1. Ga₂O₃ (amorphous), O vacancy with one H 3.0 Å away (charge 0; as H on metal; the missing O was bonded to 3 Ga; the metals nearest to the vacant site are Ga at 1.2 Å, Ga at 1.8 Å, Ga at 2.5 Å, Ga at 3.1 Å and Ga at 3.2 Å): r2SCAN meta-GGA (remark: not checked against measurements; a learned potential made the glass; this form is never the stable one in HSE06) standard deviation of the whole ESR pattern from In, Ga and H hyperfine splittings 93.3 mT, standard deviation of the whole ESR pattern from In, Ga and H hyperfine splittings (without the nucleus that adds most) 16.3 mT, participation ratio of the spin (as a share of a cell of about 180 atoms) 0.034
2. non-crystalline Ga-Zn oxide of metal composition Ga:Zn = 5:1, O vacancy (charge +1; the missing O was bonded to 3 Ga; nearest metals Ga at 1.9 Å, Ga at 2.1 Å, Ga at 2.9 Å, Ga at 3.0 Å and Zn at 3.5 Å): HSE06 on r²SCAN geometries (remark: not checked against measurements; a learned potential made the glass; this form is never the stable one in HSE06) standard deviation of the whole ESR pattern from In, Ga and H hyperfine splittings 109.2 mT, standard deviation of the whole ESR pattern from In, Ga and H hyperfine splittings (without the nucleus that adds most) 10.2 mT, participation ratio of the spin (as a share of a cell of about 170 atoms) 0.026